monoclinic hafnium dioxide, Lu–Ta defect pair (Lu_Hf–Ta_Hf), charge +1, spin 1/2, about C1 symmetry, nucleus: Hf with 7 O at 2.06 to 2.18 Å, 2.16 Å from the atom with the most spin
functional: r²SCAN on HSE06 geometries
remark: the isotropic part lacks core polarization
isotropic hyperfine coupling constant of ¹⁷⁷Hf: -15.8 MHz
¹⁷⁷Hf anisotropic hyperfine parameter b (A∥ = a + 2b): -0.54 MHz